Computed values

| Formula | System | Theory | Remark | Result |
|---|---|---|---|---|
| amorphous SiO2 with 4.1 OH/nm² | reaction O-H* + Ru(dmpd)2 → O-Ru(dmpd)* + Hdmpd (Ru(dmpd)2 = bis(2,4-dimethylpentadienyl)ruthenium), 1.45 nm² periodic slab, gas held at 10 Pa | transition-state theory on optB88-vdW//r²SCAN+rVV10 | r2SCAN+rVV10 missed its lab check on sticking probabilities; a higher saddle may lie on the way; a lower path may exist; one patch of a glass that a learned potential made; the saddle may be that of another motion; the slab has a lower form | Arrhenius activation energy of the reaction from the adsorbed state (250 °C) 1.23 eV; log10 of the rate constant of the reaction from the adsorbed state in s⁻¹ (250 °C) 0.7; log10 of the reverse rate constant in s⁻¹ (250 °C) 5.4; log10 of the reaction probability per collision (250 °C) -4.6 |
| amorphous Si3N4 with 4.3×10¹⁴ cm⁻² NH2 and 4.3×10¹⁴ cm⁻² NH | reaction [C6H4S]H* + RuO4 → [C6H4S]ORuO2(OH)* at a full inhibitor layer of benzenethiol (bound by PhSH + NH2* → C6H5S* + NH3; 3.4 per nm²), 1.16 nm² periodic slab, gas held at 10 Pa | transition-state theory on r²SCAN+rVV10 | not checked against measurements; its edge-sharing tetrahedra may be unusually reactive; one patch of a glass that a learned potential made; the slab has a lower form; with estimated vibrations | Arrhenius activation energy of the reaction from the adsorbed state (250 °C) 0.70 eV; log10 of the prefactor of the reaction from the adsorbed state in s⁻¹ (250 °C) 12.0; log10 of the rate constant of the reaction from the adsorbed state in s⁻¹ (250 °C) 5.2; log10 of the reverse rate constant in s⁻¹ (250 °C) -5.8; log10 of the reaction probability per collision (250 °C) -7.6 |
| Cu (111), bare | reaction HfCp(OMe)3 → Hf(OMe)3* + C5H5* (HfCp(OMe)3 = (cyclopentadienyl)trimethoxohafnium), 0.88 nm² periodic slab, gas held at 10 Pa | transition-state theory on optB88-vdW//r²SCAN+rVV10 | r2SCAN+rVV10 missed its lab check on sticking probabilities; crowded by its periodic images; with estimated vibrations | Arrhenius activation energy of the reaction from the adsorbed state (250 °C) 0.79 eV; log10 of the rate constant of the reaction from the adsorbed state in s⁻¹ (250 °C) 5.0; log10 of the reverse rate constant in s⁻¹ (250 °C) 2.8; log10 of the forward rate per site in s⁻¹, ignoring the reverse reaction (250 °C) -1.7 |
| amorphous HfO2 with 6.7 OH/nm² | reaction O-H* + HfCp2Cl2 → O-Hf(C5H5)2Cl* + HCl (HfCp2Cl2 = dichlorobis(cyclopentadienyl)hafnium) at a full inhibitor layer of bis(dimethylamino)dimethylsilane (bound by SiMe2(NMe2)2 + H* → SiC4H12N* + C2H7N; 1.7 per nm²), 1.19 nm² periodic slab, gas held at 10 Pa | transition-state theory on HSE06-D3(BJ)//r²SCAN+rVV10 | not checked against measurements; from a constrained structure, not a true saddle; one patch of a glass that a learned potential made; with estimated vibrations | Arrhenius activation energy of the reaction from the adsorbed state (250 °C) 1.36 eV; log10 of the rate constant of the reaction from the adsorbed state in s⁻¹ (250 °C) 0.4; log10 of the reaction probability per collision (250 °C) -12.3 |
| W (110), bare | reaction MoF6 → MoF5* + F* at a full inhibitor layer of acetic acid (bound by AcOH → C2H3O2* + ½ H2; 7.4 per nm²), less one molecule per cell,, 1.48 nm² periodic slab, gas held at 10 Pa | transition-state theory on rev-vdW-DF2//r²SCAN+rVV10 | not checked against measurements; each molecule is taken to wait as the bound ion; the adsorbed precursor is ionized, so this holds only at about one per cell; with estimated vibrations | Arrhenius activation energy of the reaction from the adsorbed state (400 °C) 1.41 eV; log10 of the rate constant of the reaction from the adsorbed state in s⁻¹ (400 °C) 1.5; log10 of the forward rate per site in s⁻¹, ignoring the reverse reaction (400 °C) 0.9 |
| a-Al2O3 (7.2 OH nm⁻²) with adsorbed Mo(C6H6) formed from Mo(C6H6)2 by release of C6H6 | reaction Mo(C6H6)* + H2 → Mo(H2)* + C6H6 (with the co-reactant's H-H bond parted), 1.11 nm² periodic slab, gas held at 10 Pa | transition-state theory on HSE06-D3(BJ)//r²SCAN+rVV10 | not checked against measurements; a higher saddle may lie on the way; a lower path may exist; a spin crossing wasn't calculated; an upper limit; one patch of a glass that a learned potential made; the precursor's own reaction is doubtful; the products lie above the transition state; the slab has a lower form | Arrhenius activation energy of the reaction from the adsorbed state (250 °C) 0.76 eV; log10 of the rate constant of the reaction from the adsorbed state in s⁻¹ (250 °C) 6.1; log10 of the reaction probability per collision (250 °C) -6.9 |
| bare Ru(0001) | reaction Ru(tmm)(CO)3 → C7H5O3Ru* + H* (by C-H scission; Ru(tmm)(CO)3 = tricarbonyl(trimethylenemethane)ruthenium) at a full inhibitor layer of benzaldehyde (bound by benzaldehyde → C7H5O* + ½ H2; 2.5 per nm²), less one molecule per cell,, 1.57 nm² cell, gas at 10 Pa | transition-state theory on optB88-vdW//r²SCAN+rVV10 | not checked against measurements; with estimated vibrations | Arrhenius activation energy of the reaction from the adsorbed state (250 °C) 0.69 eV; log10 of the rate constant of the reaction from the adsorbed state in s⁻¹ (250 °C) 5.8; log10 of the reverse rate constant in s⁻¹ (250 °C) 9.1; log10 of the reaction probability per collision (250 °C) -4.5 |
| bare TiN(100) | reaction RuCp2 → C10H9Ru* + H* (by C-H scission, on the surface's metal atoms; RuCp2 = bis(cyclopentadienyl)ruthenium) at a full inhibitor layer of 3-hexyne (bound by hexyne → C6H9* + ½ H2; 2.8 per nm²), less one molecule per cell,, 1.78 nm² cell, gas at 10 Pa | transition-state theory on rev-vdW-DF2//r²SCAN+rVV10 | not checked against measurements; with estimated vibrations | Arrhenius activation energy of the reaction from the adsorbed state (250 °C) 1.61 eV; log10 of the rate constant of the reaction from the adsorbed state in s⁻¹ (250 °C) -2.8; log10 of the reverse rate constant in s⁻¹ (250 °C) 6.7; log10 of the reaction probability per collision (250 °C) -12.7 |